DFT results

## clean (0001) face of Al2O3 in the alpha phase, Cl atom (in CH3Cl2Si; bonded to Si) of reacted SiMeCl3 (split into CH3Cl2Si (on Al and O) and Cl (on Al)), 0.73 nm⁻² coverage
HSE06 ΔSCF on r2SCAN+rVV10 geometries results
remark: not checked against measurements; other products may be lower
core-level Cl 2p3/2 binding-energy shift (relative to Cl bonded to Si in gaseous SiMeCl3): -1.38 eV